Relaxed structures from a DFT study of Ca on Ga's site next to Ge on Ga's site in Ga2O3 (C2/m)

They can include metastable forms and reference structures, such as a clean host or a free molecule. Learned potentials proposed many of the starting structures, and made any amorphous part.

A periodic cell (CaGa66GeO102, charge +1, net moment 1 μB), relaxed in HSEsol:
170
Lattice="-3.3306 -4.5281 -11.1936 -1.3762 -12.0749 5.5968 -10.7897 6.0374 -5.5968" pbc="T T T"
Ga -13.424 1.508 -15.144
O -12.939 -4.537 -13.373
O -12.957 -1.502 -13.387
O -12.929 1.529 -13.388
Ga -10.11 -3.022 -12.851
Ga -10.095 0.006 -12.85
O -9.122 -4.532 -12.567
O -9.133 -1.514 -12.55
Ga -13.31 -6.041 -12.229
Ga -13.293 -3.011 -12.242
Ga -13.287 0.015 -12.241
O -5.347 -4.525 -11.561
O -11.442 -3.012 -11.56
O -11.425 0.01 -11.553
O -11.418 -6.057 -11.516
O -7.381 -6.039 -10.873
O -13.465 -7.541 -10.842
O -13.469 -4.54 -10.839
O -7.4 -3.038 -10.83
O -13.472 -1.502 -10.846
Ga -11.636 -10.597 -10.187
Ga -11.591 -7.573 -10.19
Ga -11.61 -4.491 -10.199
Ga -5.503 -3.014 -10.161
Ga -11.612 -1.496 -10.158
Ga -5.515 -6.021 -10.148
Ga -11.612 1.502 -10.141
O -9.744 -4.51 -9.877
O -3.617 -6.038 -9.838
O -9.727 -1.512 -9.828
O -9.72 1.499 -9.844
Ga -8.749 -9.118 -9.726
O -9.685 -7.557 -9.697
Ga -8.704 -5.983 -9.596
Ga -8.736 -3.018 -9.541
Ga -8.744 -0.008 -9.527
O -11.984 -9.074 -9.058
O -11.959 -12.085 -9.008
O -5.872 -7.528 -8.981
O -11.998 -6.014 -8.989
O -5.819 -4.508 -9.021
O -11.972 -3.014 -9.016
O -5.865 -1.52 -8.995
O -11.961 -0.001 -8.993
O -11.94 3.018 -8.995
O -8.017 -9.418 -8.026
O -8.149 -5.781 -7.911
O -8.29 -12.144 -7.76
O -8.324 -2.974 -7.773
O -8.281 0.007 -7.771
Ga -11.613 -9.087 -7.288
Ge -11.592 -6.011 -7.291
Ga -5.398 -4.514 -7.254
Ga -11.531 -3.003 -7.257
Ga -5.415 -13.575 -7.232
Ga -5.389 -10.557 -7.194
Ga -5.333 -7.529 -7.223
Ga -5.42 -1.509 -7.234
Ga -11.503 0.003 -7.229
Ga -11.477 3.021 -7.235
O -10.756 -7.492 -7.052
O -4.414 -12.071 -6.971
O -10.489 -10.519 -7.017
O -4.382 -9.066 -6.969
O -4.38 -6.002 -6.973
O -10.596 -4.592 -7.009
O -4.41 -3.002 -6.957
O -10.501 4.535 -6.98
O -10.539 -1.516 -6.932
O -10.514 1.505 -6.939
Ca -8.586 -7.561 -6.77
Ga -8.614 -13.639 -6.612
Ga -8.571 -4.492 -6.628
Ga -2.534 -3.015 -6.627
Ga -8.631 -1.49 -6.616
Ga -8.614 1.517 -6.632
Ga -8.608 -10.693 -6.549
O -12.807 -5.997 -6.013
O -6.73 -13.596 -5.936
O -6.715 -10.612 -5.929
O -12.838 -9.065 -5.928
O -6.562 -7.559 -5.862
O -6.699 -4.482 -5.947
O -6.744 -1.502 -5.944
O -6.743 1.508 -5.949
O -8.779 -12.131 -5.211
O -8.747 -9.228 -5.226
O -8.75 -5.889 -5.214
O -2.683 -4.522 -5.245
O -8.799 -2.992 -5.245
O -2.66 -1.482 -5.241
O -8.785 0.001 -5.232
O -8.78 3.014 -5.249
Ga -6.885 -6.04 -4.566
Ga -6.891 -3.013 -4.564
Ga -6.904 -0.004 -4.556
Ga -6.909 3.008 -4.563
Ga -6.879 -12.09 -4.525
Ga -6.879 -9.06 -4.549
Ga -12.956 -7.571 -4.537
O -11.041 -7.543 -4.292
O -11.105 -4.504 -4.255
O -4.981 -15.09 -4.241
O -4.98 -12.087 -4.225
O -4.98 -9.073 -4.203
O -4.99 -6.031 -4.204
O -4.989 -3.005 -4.228
O -11.135 -1.477 -4.192
O -5.005 -0.001 -4.241
O -11.101 1.508 -4.204
Ga -10.084 -9.078 -3.967
Ga -4.014 -7.548 -3.955
Ga -10.087 -6.004 -3.964
Ga -4.013 -4.521 -3.961
Ga -4.006 -1.499 -3.962
Ga -10.096 3.02 -3.951
Ga -3.995 -13.592 -3.94
Ga -4 -10.576 -3.936
Ga -10.122 -2.995 -3.948
Ga -10.097 0.007 -3.933
O -7.216 -10.578 -3.394
O -7.276 -7.549 -3.407
O -7.215 -4.513 -3.416
O -7.245 -1.514 -3.404
O -7.255 1.503 -3.412
O -3.519 -13.578 -2.179
O -3.538 -10.572 -2.173
O -9.655 -9.061 -2.198
O -3.538 -7.551 -2.185
O -9.645 -6.026 -2.198
O -3.524 -4.523 -2.205
O -9.636 -3.011 -2.193
O -3.528 -1.506 -2.207
O -3.543 1.488 -2.191
Ga -6.787 -7.541 -1.654
Ga -6.77 -4.524 -1.67
Ga -6.787 -10.559 -1.635
Ga -6.775 -1.513 -1.65
O -5.807 -12.075 -1.354
O -5.798 -9.049 -1.352
O -5.79 -6.034 -1.364
O -11.881 -4.516 -1.382
O -5.792 -3.018 -1.313
Ga -9.987 -7.546 -1.064
Ga -3.891 -6.035 -1.072
Ga -9.986 -4.525 -1.052
Ga -3.877 -3.009 -1.077
Ga -3.939 -12.074 -1.032
Ga -3.914 -9.054 -1.038
Ga -3.89 -0.012 -1.045
O -8.124 -7.556 -0.371
O -8.093 -4.52 -0.368
O -2.043 -9.046 -0.345
O -2.033 -6.032 -0.316
O -2.016 -3.01 -0.346
O -10.157 -6.039 0.332
O -4.044 -4.516 0.292
O -4.061 -10.57 0.364
O -4.078 -7.532 0.372
Ga -2.226 -7.539 1.027
Ga -2.191 -4.479 1.033
Ga -2.206 -10.527 1.065
O -6.417 -6.08 1.316
O -6.39 -9.069 1.361
Ga -5.402 -10.57 1.651
Ga -5.408 -7.567 1.672
O -2.499 -12.074 2.157
O -2.564 -9.025 2.201
O -2.651 -5.961 2.248
Ga -2.07 -12.068 3.938

A periodic cell (CaGa66GeO102), relaxed in HSEsol:
170
Lattice="-3.3306 -4.5281 -11.1936 -1.3762 -12.0749 5.5968 -10.7897 6.0374 -5.5968" pbc="T T T"
Ga -13.433 1.505 -15.14
O -12.948 -4.534 -13.39
O -12.959 -1.505 -13.386
O -12.951 1.516 -13.381
Ga -10.146 -0.026 -12.856
Ga -10.115 -3.031 -12.846
O -9.117 -4.532 -12.573
O -9.147 -1.512 -12.551
Ga -13.304 -6.04 -12.243
Ga -13.307 -3.022 -12.243
Ga -13.315 0 -12.233
O -11.426 -6.05 -11.564
O -11.448 -3.014 -11.56
O -5.352 -4.523 -11.549
O -11.449 -0.002 -11.547
O -7.385 -6.037 -10.861
O -13.474 -4.533 -10.852
O -13.455 -7.563 -10.835
O -7.4 -3.025 -10.831
O -13.484 -1.505 -10.844
Ga -11.613 -10.614 -10.202
Ga -11.577 -7.528 -10.188
Ga -11.615 -4.511 -10.178
Ga -5.508 -3.011 -10.163
Ga -11.616 -1.516 -10.153
Ga -5.52 -6.038 -10.143
Ga -11.616 1.481 -10.135
O -9.736 -4.502 -9.889
O -9.729 1.497 -9.853
O -3.617 -6.042 -9.844
O -9.723 -1.506 -9.835
O -9.696 -7.552 -9.742
Ga -8.715 -9.108 -9.583
Ga -8.72 -5.99 -9.581
Ga -8.733 -3.015 -9.538
Ga -8.728 -0.003 -9.55
O -11.988 -6.028 -9.052
O -11.968 -12.092 -9.017
O -12.007 -9.095 -8.992
O -5.856 -7.546 -8.986
O -5.817 -4.512 -9.025
O -11.967 -3.018 -9.006
O -5.862 -1.506 -9.012
O -11.973 -0.01 -9
O -11.914 3.028 -9.032
O -8.152 -9.312 -7.9
O -8.136 -5.783 -7.905
O -8.317 -12.121 -7.772
O -8.279 -2.963 -7.781
O -8.268 0.015 -7.79
Ge -11.604 -9.095 -7.294
Ga -11.607 -6.004 -7.283
Ga -5.428 -4.527 -7.254
Ga -5.419 -1.504 -7.25
Ga -5.403 -13.582 -7.239
Ga -5.392 -10.572 -7.248
Ga -5.364 -7.546 -7.218
Ga -11.492 -3.02 -7.245
Ga -11.497 -0.002 -7.241
Ga -11.491 3.019 -7.25
O -10.78 -7.613 -7.051
O -4.402 -12.084 -6.96
O -10.597 -10.506 -7.008
O -4.393 -9.071 -6.973
O -4.401 -6.013 -6.973
O -10.535 -4.555 -6.977
O -4.434 -3.013 -6.968
O -10.515 -1.508 -6.96
O -10.511 1.508 -6.974
O -10.504 4.528 -6.976
Ca -8.615 -7.542 -6.718
Ga -8.619 -13.608 -6.615
Ga -8.562 -10.603 -6.621
Ga -8.604 -4.487 -6.633
Ga -2.571 -3.023 -6.631
Ga -8.616 -1.485 -6.628
Ga -8.613 1.511 -6.636
O -12.815 -9.1 -6.012
O -6.732 -1.49 -5.952
O -6.73 1.507 -5.954
O -6.728 -13.592 -5.947
O -6.688 -10.614 -5.937
O -12.843 -6.026 -5.92
O -6.707 -4.487 -5.935
O -6.563 -7.553 -5.837
O -8.781 -12.099 -5.248
O -8.746 -9.237 -5.18
O -8.745 -5.868 -5.171
O -2.681 -4.511 -5.239
O -8.772 -2.985 -5.244
O -2.664 -1.529 -5.236
O -8.775 0.01 -5.247
O -8.772 3.014 -5.249
Ga -6.874 -12.076 -4.556
Ga -6.888 -3.02 -4.564
Ga -6.893 -0.005 -4.567
Ga -6.901 2.998 -4.569
Ga -6.878 -9.061 -4.547
Ga -12.959 -7.512 -4.533
Ga -6.888 -6.033 -4.55
O -11.045 -7.543 -4.281
O -4.982 -15.088 -4.233
O -4.973 -12.09 -4.22
O -4.978 -9.077 -4.192
O -4.986 -6.024 -4.2
O -11.103 -4.516 -4.218
O -4.988 -3.005 -4.231
O -11.078 -1.515 -4.235
O -4.994 0 -4.236
O -11.078 1.51 -4.243
Ga -10.091 -9.082 -3.952
Ga -10.102 -0.003 -3.951
Ga -10.095 3.016 -3.953
Ga -3.989 -13.591 -3.939
Ga -3.992 -10.579 -3.936
Ga -4.021 -7.548 -3.948
Ga -10.085 -6.01 -3.941
Ga -4.014 -4.517 -3.943
Ga -10.091 -3.021 -3.95
Ga -4.004 -1.503 -3.948
O -7.198 -10.586 -3.393
O -7.269 -7.55 -3.394
O -7.202 -4.508 -3.387
O -7.237 -1.511 -3.417
O -7.246 1.499 -3.413
O -3.523 -13.592 -2.173
O -3.526 -10.58 -2.17
O -9.655 -9.061 -2.188
O -3.547 -7.549 -2.183
O -9.643 -6.033 -2.174
O -3.53 -4.518 -2.189
O -9.623 -3.028 -2.187
O -3.532 -1.511 -2.193
O -3.558 1.502 -2.181
Ga -6.771 -7.549 -1.65
Ga -6.768 -1.513 -1.664
Ga -6.765 -10.569 -1.636
Ga -6.763 -4.526 -1.634
O -5.787 -6.04 -1.353
O -11.875 -4.524 -1.355
O -5.788 -12.086 -1.347
O -5.787 -9.056 -1.347
O -5.788 -3.014 -1.322
Ga -9.989 -7.554 -1.051
Ga -3.911 -12.078 -1.018
Ga -3.895 -9.054 -1.033
Ga -3.887 -6.037 -1.044
Ga -9.984 -4.525 -1.033
Ga -3.883 -3.017 -1.039
Ga -3.89 -0.007 -1.039
O -8.116 -7.562 -0.37
O -2.027 -6.038 -0.354
O -2.028 -9.053 -0.348
O -8.092 -4.526 -0.326
O -2.016 -3.016 -0.35
O -4.054 -4.527 0.335
O -4.071 -10.561 0.368
O -4.066 -7.542 0.367
O -10.147 -6.043 0.355
Ga -2.186 -7.547 1.037
Ga -2.201 -10.547 1.055
Ga -2.189 -4.528 1.053
O -6.416 -6.064 1.326
O -6.389 -9.06 1.362
Ga -5.399 -10.561 1.658
Ga -5.401 -7.552 1.653
O -2.535 -12.065 2.203
O -2.551 -9.046 2.199
O -2.49 -6.049 2.181
Ga -2.07 -12.068 3.962
